Simulation summary

Compound; System; Functional; Effective coordination of Sc atoms; Average bond length lav of Sc [Å]; Effective coordination of Hf atoms; Average bond length lav of Hf [Å]; Effective coordination of Zr atoms; Average bond length lav of Zr [Å]
P42/nmc-phase Hf₀.₅Zr₀.₅O₂ whose cation sites are 6.25% Sc and whose O sites are 1.56% vacant, the vacancies compensating the dopant; -1% biaxial strain relative to the polar phase's (111) plane, lowest-energy orientation for this phase, one Hf₁₅Zr₁₅Sc₂O₆₃ SQS cell; r²SCAN+rVV10; 6.1; 2.134; 6.6; 2.130; 6.7; 2.153